Crystal, System, Theory, Remark, Result
"Si0.5Ge0.5(100)-(2×1), with one H on each dimer atom", "etch step (*Ge)Ge(OH)3 + H2O(g) → *GeH + Ge(OH)4(g) (H2O breaking the last Ge-Ge back bond; once the site has reacted with 2 H2O), 1.22 nm² cell", r2SCAN+rVV10, this method missed its lab check on barriers; one random arrangement of the alloy, intrinsic barrier from the adsorbed state 1.63 eV; transition state energy with respect to the separated reactants 1.14 eV; reverse activation barrier relative to the adsorbed products 1.41 eV
Si substituting for Ni at the coincidence interface of NiAl(110) with bcc Ta(110), "preferred site, one solute per 0.70 nm², interface cell of 2:3 surface cells, relative rotation 0°, strain applied to Ta 0.1% and 0.1%", r2SCAN, "an idealized interface, with no sites tried inside the Ta; a lower, rearranged form isn't counted", shortest Si-Ni distance from the solute 2.24 Å; shortest Si-Al distance from the solute 2.39 Å; shortest Si-Ta distance from the solute 2.45 Å; Si solute charge from Bader analysis -1.68 e; Voronoi volume of the Si solute 14.2 Å3
gas-phase dissociative ionization e⁻ + Rh(MeCp)(CO) → Rh(CO) + MeCp⁺ + 2 e⁻, -, B2GP-PLYP-D3(BJ)//ωB97X-D3(BJ), not checked against measurements; a ground state's spin is unsure, thermochemical threshold Eth(0 K) 11.10 eV
a-Al₂O₃, "one H2 molecule, bottleneck geometry for a single cell: centre to nearest atom of the empty glass 1.77 Å, ring composition 5 Al and 5 O, shortest guest–glass separation H···O 1.76 Å", r2SCAN+rVV10, a learned potential made the glass, "jump length across the barrier 3.5 Å; maximum net displacement of a glass atom in the jump over the barrier 0.5 Å; hopping barrier for that one jump from its shallower minimum, using coarser settings 0.31 eV; activation energy for that single hop out of the deeper well (coarser computational settings) 1.55 eV"